We ran DFT-HSE06 on TiFe3Bi3CaO12 (R3, rhombohedral) and found that its theoretical band gap is 3.07 eV.
We ran WC on Heusler SnCo2Mn and found that its theoretical band gap is 0.00 eV.